Task: estimate the HSE result for the MgSc2In (110) surface (#47) (d_slab = 7.7 Å).
Answer: average DOS within approximately ±0.2 eV of the Fermi level 0.814 states/eV per atom

Q: What does r²SCAN give for the Ru2RhCoAl4 (11-20) surface (#160) (d_slab = 10.4 Å) (remark: doubtful: it includes the strain energy of another functional's geometry)?
A: The surface energy σ is 2.46 J m-2.

Task: estimate the r²SCAN result for Au on the Zn site (8-fold site) in Ca4Zn3Sn (#166) (site fraction 1/12).
Answer: average DOS within approximately ±0.4 eV of the Fermi level 0.564 states/eV per atom

Task: estimate the SevenNet-0 (machine-learned potential) result for PtAu15 (#187).
Answer: bulk modulus B 141 GPa

Q: What does GGA-PBEsol give for a slab model of the (100) surface of Pt5Ag6 (~9 Å slab cut parallel to {211} of the cubic parent structure, with Ni occupying the outermost Pt sites)?
A: The average DOS within approximately ±0.2 eV of the Fermi level is 1.025 states/eV per atom, the degree of spin polarisation around EF is -51.04 % and the largest atomic spin magnetic moment is 0.595 μ_B.

Task: estimate the GGA-PBEsol result for the PtPd2Te3Se3 (11-20) surface (#156) (d_slab = 3.9 Å).
Answer: work function φ 4.57 eV

Q: What does r2SCAN+SOC give for Hf4Ta3NbN4 (I4mm)?
A: The V/N is 14.1 Å^3/atom.

Q: What does r²SCAN give for the NbCoP (10-10) surface (#189) (d_slab = 5.2 Å)?
A: The mean nearest-neighbour distance is 2.354 Å, the vertical distance between the film's topmost and bottommost nuclei is 4.023 Å and the minimum interatomic distance is 2.281 Å.

Task: estimate the r²SCAN result for Li substituting for Cu in CaCu6O8 (Fm-3m) (1 in 24).
Answer: a 9.149 Å, average distance from the dopant site to its 4 nearest neighbors 2.033 Å and relative change in volume per atom 0.021 %

Task: estimate the r²SCAN result for a neutral Sb-site vacancy (next to 1 Co and 3 Fe) in Ti2FeCoSb2 (#160) (24-atom simulation cell) (remark: doubtful).
Answer: degree of spin polarisation around EF -46.06 %, total magnetization of the cell 3.017 μ_B and largest atomic spin magnetic moment 2.388 μ_B

Q: What does r2SCAN+D3(BJ)-ATM give for a neutral Te-site vacancy (site 3 of 4) in MgHg4SeTe4 (#44) (30-site supercell, all Δμ = 0 relative to the elemental phases)?
A: The ΔEf is 1.87 eV.

Task: estimate the PBEsol+SOC result for the (100) surface of CsLiI2 (P4/nmm) (11.0 Å film).
Answer: CBM depth below vacuum 1.88 eV

Q: What does GGA-PBEsol give for the (010) surface of ScNbO4 (C2/c) (5.2 Å film) (remark: doubtful: the cells may differ in a second way, such as a distortion that only some of them made, so their differences needn't come from the stated change)?
A: The IP is 6.61 eV.

Q: What does r2SCAN+SOC give for Zr substituting for Nb in Ti3Ta4NbC4 (P3m1) (1 in 4)?
A: The average DOS within approximately ±0.4 eV of the Fermi level is 0.621 states/eV per atom.

Q: What does r²SCAN give for the V3W (110) surface (#225) (d_slab = 6.4 Å)?
A: The surface energy σ is 2.93 J m-2.

Task: estimate the optB88-vdW result for Mn on the Cu site (site 6 of 7) in Ni5Cu7 (#156) (doped with 14.3% manganese).
Answer: average DOS within approximately ±0.4 eV of the Fermi level 1.100 states/eV per atom, degree of spin polarisation around EF -0.95 %, total magnetization of the cell 2.567 μ_B and largest atomic spin magnetic moment 2.246 μ_B

Task: estimate the GGA-PBEsol result for Ni on the Fe site (3-fold site) in Fe5B2Si (#140) (site fraction 1/20) (remark: doubtful: it relaxed to a cell whose proportions differ from the given one's by over 8%).
Answer: average DOS within approximately ±0.4 eV of the Fermi level 0.892 states/eV per atom, degree of spin polarisation around EF -37.58 %, total magnetization of the cell 28.78 μ_B and largest atomic spin magnetic moment 1.881 μ_B

Task: estimate the sX-LDA result for Cd4Hg6Se4Te5S (#6) (remark: doubtful: it includes the strain energy of another functional's geometry).
Answer: mixing energy relative to Cd2Hg3Se2Te3 and Cd2Hg3Se2S3 in the R3m structure -3.956 meV atom⁻¹

Task: estimate the HISS result for the Ba6Sr2Pd (111) surface (#225) (d_slab = 14.4 Å).
Answer: calculated energy gap 0.00 eV

Q: What does r2SCAN+SOC give for the Ba4PtP (001) surface (#15) (d_slab = 12.7 Å) (remark: doubtful: it includes the strain energy of another functional's geometry)?
A: The surface energy σ is 0.30 J m-2.

Task: estimate the WC result for Nb substituting for Al in Heusler TiCo2Al (Fm-3m) (25% Nb).
Answer: average DOS within approximately ±0.4 eV of the Fermi level 0.830 states/eV per atom, degree of spin polarisation around EF 24.11 %, total magnetization of the cell 5.523 μ_B and largest atomic spin magnetic moment 0.796 μ_B

Task: estimate the MACE-MPA-0 (machine-learned potential) result for the TiCoAl (110) surface (#63) (d_slab = 10.9 Å).
Answer: surface energy σ 2.25 J m-2

Q: What does GGA-PBEsol give for HfPt3Pd4 (#71)?
A: The average DOS within approximately ±0.2 eV of the Fermi level is 0.887 states/eV per atom.

Task: estimate the r2SCAN+SOC result for the BaZnAlSi2 (100) surface (#119) (d_slab = 4.4 Å).
Answer: surface energy σ 0.75 J m-2